Computed values

We ran DFT-PBEsol on Au$_2$In$_6$Pb in P-3m1, No. 164 and found that its cell volume per atom is 25.8 Å³ per atom.

When Mg2Cd2SeTe3 in Pmmm is calculated with DFT (r2SCAN) (remark: doubtful), the DOS within ~0.2 eV of E$_F$ is 0.136 states/eV per atom.